According to optPBE-vdW, orthorhombic Cs₃AuIBr [Imm2] has a formation energy referenced to the Immm phases of Cs₃AuI₂ and Cs₃AuBr₂ of 3.638 meV per atom.